Simulation summary

Calculations on the Ni_{Si} defect in zinc-blende Si0.5Ge0.5 (ordered alloy, ground-state structure in each charge state) with HSE (remark: a charge isn't stable at this strain; not checked against measurements) yield a change in defect formation energy at +2% biaxial strain in the (001) plane, most favorable orientation, charge state +1, Fermi level at the VBM of 122 meV and an E_form(ε = -1%) − E_form(ε = 0), uniaxial σ ∥ [110], q = +1, EF = EV, lowest-energy orientation of 13 meV.
With HSE, we obtain for the Be_{Al}–Be_{Al} complex in AlAs (lowest-energy configuration for each charge state) (remark: a charge isn't stable at this strain; not checked against measurements) a change in defect formation energy at +2% biaxial strain in the (001) plane, most favorable orientation, charge state -1, Fermi level at the VBM of 31 meV.